{"formula": "Pb₂SnC₂", "sg": "#44", "xc": "LDA", "density of states within about 0.2 eV of the Fermi level [states/eV per atom]": 0.379}
{"formula": "Ru₄Cu₃Al₃", "sg": "#8", "case": "-0.8% isotropic strain within the (001) plane", "xc": "PBEsol", "density of states within about 0.2 eV of the Fermi level [states/eV per atom]": 0.867, "energy relative to the unstrained cell [meV/atom]": 1.188, "mean in-plane stress, positive in tension [GPa]": -1.695}
{"formula": "ordered Ta₂In₀.₅Ga₀.₅", "sg": "#12", "case": "+2% isotropic strain within the (001) plane", "xc": "r2SCAN-L", "density of states within about 0.2 eV of the Fermi level [states/eV per atom]": 0.832}
{"formula": "CoMn", "sg": "Pnma", "xc": "r2SCAN", "density of states within about 0.2 eV of the Fermi level [states/eV per atom]": 0.969, "shear modulus (Hill average) [GPa]": 173.0, "Young's modulus (Hill average) [GPa]": 437.2, "Poisson's ratio (Hill average)": 0.264, "longitudinal speed of sound in a polycrystal [km/s]": 7.579, "transverse speed of sound in a polycrystal [km/s]": 4.294}
{"formula": "RePt₃O₆", "sg": "#65", "xc": "HSE06", "density of states within about 0.2 eV of the Fermi level [states/eV per atom]": 0.226}
{"formula": "ordered Tl₂Se₂.₅Te₀.₅", "sg": "#87", "xc": "vdW-DF", "density of states within about 0.2 eV of the Fermi level [states/eV per atom]": 0.529}
{"formula": "CoNi₄Au₃", "sg": "#65", "xc": "TASK", "density of states within about 0.2 eV of the Fermi level [states/eV per atom]": 1.089, "spin polarisation near the Fermi level [%]": -75.48, "largest spin moment on one atom [μB]": 2.220}
{"formula": "Mg₂Y₆N", "sg": "#225", "case": "-0.8% isotropic strain within the (001) plane", "xc": "PBEsol", "density of states within about 0.2 eV of the Fermi level [states/eV per atom]": 1.189, "energy relative to the unstrained cell [meV/atom]": 1.042, "mean in-plane stress, positive in tension [GPa]": -0.770}
{"formula": "HfTiSiGe", "sg": "P21/m", "case": "+2.4% biaxial strain in the (001) plane", "xc": "TPSS", "density of states within about 0.2 eV of the Fermi level [states/eV per atom]": 0.388}
{"formula": "La₃RhSe₂", "sg": "#139", "xc": "AM05", "density of states within about 0.2 eV of the Fermi level [states/eV per atom]": 0.810}
{"formula": "Nb₅Cu", "sg": "#123", "xc": "PBEsol", "density of states within about 0.2 eV of the Fermi level [states/eV per atom]": 0.969, "shear modulus (Hill average) [GPa]": 43.20, "Young's modulus (Hill average) [GPa]": 120.1, "elastic constant C11 [GPa]": 247.0, "elastic constant C12 [GPa]": 165.7, "elastic constant C13 [GPa]": 136.3}
{"formula": "Hf₂VWC₄", "sg": "#12", "case": "constrained to the Hf₂NbWC₄ lattice", "xc": "LDA", "density of states within about 0.2 eV of the Fermi level [states/eV per atom]": 0.395}
{"formula": "Zr₂TiSe₃Te₃", "sg": "#156", "case": "under 3 GPa", "xc": "HSE06+D3(BJ)", "density of states within about 0.2 eV of the Fermi level [states/eV per atom]": 0.169}
{"formula": "W₂CrMn", "sg": "#225", "case": "constrained to the Nb₂CrMn lattice", "xc": "PBEsol", "density of states within about 0.2 eV of the Fermi level [states/eV per atom]": 0.902, "mean Fermi velocity [10⁵ m/s]": 3.047, "spin polarisation near the Fermi level [%]": 12.23, "shear modulus (Hill average) [GPa]": 102.8, "Young's modulus (Hill average) [GPa]": 268.4, "elastic constant C11 [GPa]": 383.0}
{"formula": "CoIrSi", "sg": "P63/mmc", "xc": "r2SCAN", "density of states within about 0.2 eV of the Fermi level [states/eV per atom]": 0.617}
{"formula": "AgCu₂Al₄", "sg": "#166", "case": "under 2 GPa", "xc": "OFR2", "density of states within about 0.2 eV of the Fermi level [states/eV per atom]": 0.276}
{"formula": "Ta₃TiC₂Ge₂", "sg": "#156", "xc": "LDA", "density of states within about 0.2 eV of the Fermi level [states/eV per atom]": 0.433}
{"formula": "Ru2NiAl3", "sg": "P4/mmm", "xc": "HSE12", "density of states within about 0.2 eV of the Fermi level [states/eV per atom]": 0.208}
{"formula": "NiZrGeAs", "sg": "#129", "xc": "r2SCAN", "density of states within about 0.2 eV of the Fermi level [states/eV per atom]": 0.601, "spin polarisation near the Fermi level [%]": -56.17, "largest spin moment on one atom [μB]": 0.280}
{"formula": "Nb₅Mo₄Co", "sg": "#123", "xc": "r2SCAN", "density of states within about 0.2 eV of the Fermi level [states/eV per atom]": 0.703}
{"formula": "BaAu", "sg": "Pnma", "xc": "PBEsol", "density of states within about 0.2 eV of the Fermi level [states/eV per atom]": 0.631}
{"formula": "CaPtAs₂", "sg": "#63", "xc": "PBEsol", "density of states within about 0.2 eV of the Fermi level [states/eV per atom]": 0.317}
{"formula": "ScPt₆Ga", "sg": "#123", "xc": "r2SCAN+SOC", "density of states within about 0.2 eV of the Fermi level [states/eV per atom]": 0.642}
{"formula": "RhPt₈", "sg": "#139", "case": "[001] axis strained uniaxially by +1.5%", "xc": "SCAN+rVV10", "density of states within about 0.2 eV of the Fermi level [states/eV per atom]": 1.746}
{"formula": "ZrNbSi₂Sb₂", "sg": "#99", "case": "constrained to the ZrNbSi₂As₂ lattice", "xc": "HSE06", "density of states within about 0.2 eV of the Fermi level [states/eV per atom]": 0.174}
{"formula": "SrNiRuGe₂", "sg": "#119", "case": "(100) biaxial strain, ε_∥ = +1.6%, ε_⊥ = 0", "xc": "r2SCAN", "density of states within about 0.2 eV of the Fermi level [states/eV per atom]": 0.341, "energy relative to the unstrained cell [meV/atom]": 4.941, "mean in-plane stress, positive in tension [GPa]": 2.757}
{"formula": "U₂N₂Te", "sg": "#139", "case": "strained +5.4% in shear between [100] and [001]", "xc": "PBEsol", "density of states within about 0.2 eV of the Fermi level [states/eV per atom]": 1.453, "spin polarisation near the Fermi level [%]": 97.80, "largest spin moment on one atom [μB]": 1.455, "energy relative to the unstrained cell [meV/atom]": 6.384, "shear stress [GPa]": 2.075}
{"formula": "HfZrNbSb", "sg": "#139", "xc": "r2SCAN", "density of states within about 0.2 eV of the Fermi level [states/eV per atom]": 0.563}
{"formula": "rutile VO2", "sg": "P42/mnm", "xc": "SCAN", "density of states within about 0.2 eV of the Fermi level [states/eV per atom]": 0.451, "spin polarisation near the Fermi level [%]": 100, "largest spin moment on one atom [μB]": 1.114}
{"formula": "Sc₅PdSn₄", "sg": "#123", "xc": "PBEsol", "density of states within about 0.2 eV of the Fermi level [states/eV per atom]": 0.912}
{"formula": "Rh2NiCuAl6", "sg": "Amm2", "xc": "PBEsol", "remark": "doubtful", "density of states within about 0.2 eV of the Fermi level [states/eV per atom]": 0.320}
{"formula": "Nb₃B₄", "sg": "#71", "xc": "LDA (VWN)", "density of states within about 0.2 eV of the Fermi level [states/eV per atom]": 0.297}